KSnSb in R-3m / r2SCAN+rVV10 / net moment 0.00 μB/atom
La2ScCu3Sb4 in I-42d, #122 / r2SCAN / net moment 0.00 μB/atom
CaAg2GeTe4 in I-42m, #121 / r2SCAN / net moment 0.00 μB/atom
RuOsSi3 in Pbcn, #60 / r2SCAN / net moment 0.00 μB/atom